Calculated properties

## MgCu2-type ScNi2, neutral Sc on the Ni site (Sc_Ni), 24-atom simulation cell, Ni-rich chemical potentials
MACE-MPA-0 (machine-learned potential) results
formation enthalpy: 3.05 eV

## (010)-oriented orthorhombic ZrTiSi4 surface (space group Amm2, #38), film 5.4 angstroms in thickness
DFT (LDA) results
remark: doubtful: it includes the strain energy of another functional's geometry
γ_surf: 2.33 J m⁻²

## (010)-oriented monoclinic Be2CdZnTe3Se surface (space group Cm, #8), film 6.2 angstroms in thickness
HSE06@PBE results
theoretical energy band gap: 2.34 eV

## TaNb2C3 (space group P-3m1), (10-10) surface, 8.2 Å film
DFT-PBE results
average DOS within approximately ±0.2 eV of the Fermi level: 0.368 states/eV per atom

## trigonal CdZn7S8 (space group P3m1, #156), neutral S vacancy (V_S) (site 8 of 8), vs. pure elements, 48 atoms/cell
r2SCAN+D3(BJ) results
formation enthalpy: 3.80 eV

## (101)-oriented tetragonal Ta2Si surface (space group I4/mcm, #140), film 7.9 angstroms in thickness
DFT-PBE results
⟨dNN⟩: 2.587 angstrom
extent of the slab's atomic coordinates along the surface normal: 6.296 angstrom
shortest interatomic distance: 2.501 angstrom

## (0001)-oriented D019 WCo3 surface (space group P63/mmc, #194), film 8.2 angstroms in thickness
EAM (force field) results
γ_surf: 1.80 J m⁻²

## CoCu5 (space group R-3m), neutral Cu-on-Co antisite, 24-atom cell, Cu-rich
PET-OMat-S (machine-learned potential) results
formation enthalpy: 2.31 eV